At the HSE06-D3(BJ)//r2SCAN+rVV10 level, the reaction WCl5 → WCl4* + Cl* (dissociative adsorption) on clean monoclinic HfO2(-111) (1.31 nm² cell) (remark: not checked against measurements) shows an adsorption energy prior to reaction, negative for binding of -3.99 eV, a reaction energy from separated reactants to product of -4.22 eV and an E(product, best site found) − E(separated reactants) of -4.33 eV.